DFT results

| compound | space group | method | film's extinction coefficient k at 193 nm | film's refractive index n at 193 nm |
|---|---|---|---|---|
| Ca5Bi3 | P63/mcm | r²SCAN, with independent particles | 1.73 | 0.95 |
| Sc₃Se₃S | I4₁32, cubic | r²SCAN+rVV10, with independent particles | 1.69 | 1.85 |